DD-RSH-CAM run on La2OSeF2 in R-3m, La vacancy defect (v_La), 6c site (0, 0, 0.13) (remark: further charges may be stable) finished: (1+/3-) transition level above the valence band = 1.55 eV, (1+/3-) transition level below the conduction band = 2.96 eV
DFT-r2SCAN run on AlN, Ga–Y complex (Ga_Al–Y_Al) finished: (1+/0) donor level above the valence band = -0.22 eV